Computed values

rock-salt KH(110) surface, 4.0 Å film by LAK => calculated direct gap Eg,dir 3.324 eV
ZnTe(110) surface, 15.3 Å film by HSE06@PBE => calculated direct gap Eg,dir 2.273 eV; vs lab value: bulk ZnTe (zinc blende, F-43m): band gap = 2.25 eV
ZrTiS4 (P21/m) by GLLB-SC => calculated direct gap Eg,dir 1.226 eV
InGaS2 (R3m), two-dimensional structure, 4 layers by HSE06@PBE => calculated direct gap Eg,dir 1.699 eV
W2MoS4Se2 (Cm) by HSE06@PBE => calculated direct gap Eg,dir 2.039 eV
Sb2Se3 (Pnma), two-dimensional structure, 2 layers by HSE06@PBE => calculated direct gap Eg,dir 1.328 eV; vs lab value: bulk Sb2Se3 (orthorhombic, Pnma): smallest direct gap = 1.17 eV (298 K)
h-MgO (P63/mmc), (10-10) surface, 18.3 Å film by hybrid DFT (HSE06) => calculated direct gap Eg,dir 4.541 eV; vs lab value: bulk MgO (Fm-3m): band gap = 7.8 eV (direct)
Cs3HF2(001) surface (Immm), 12.8 Å film by DFT (r2SCAN) (remark: doubtful) => calculated direct gap Eg,dir 3.604 eV
hexagonal La2O3 by DFT (PBEsol) => calculated direct gap Eg,dir 3.864 eV; vs lab value: La2O3 (C-form, Ia-3): optical gap = 5.6 eV (film, onset of strong absorption, UV absorption edge)
Zn2AsBr(11-20) surface (R3m), 10.1 Å film by WC => calculated direct gap Eg,dir 0.776 eV
Li2HfF6 (P-31m), (10-10) surface, 4.3 Å film by HSE06@PBE => calculated direct gap Eg,dir 9.510 eV
zinc-blende SiGe(110) surface, 5.9 Å film, hydrogen-capped by PW91 => calculated direct gap Eg,dir 1.551 eV